DFT results

compound  system  functional  C_Q(⁴³Ca) [MHz]  net spin within the atom's Voronoi cell [electrons]
α-GaN  Ca-for-Ga substitution, charge 0, spin 1/2, about Cs symmetry, nucleus: Ca with 4 N at 2.20 to 2.26 Å, part of the defect, 2.26 Å from the atom with the most spin  r2SCAN on HSE06 geometries  -2.86  0.037